vdW-DF2 run on CNbSnV (P-3m1), vanadium-site zirconium, 1 in 8 (remark: doubtful: it includes the strain energy of another functional's geometry) finished: substitution energy E_sub = -0.70 eV
r2SCAN run on AgNiTe2 (R-3m), Co substituting for Ag, 1 in 7 finished: electronic DOS in a window of about ±0.4 eV centered on the Fermi energy = 0.530 states/eV per atom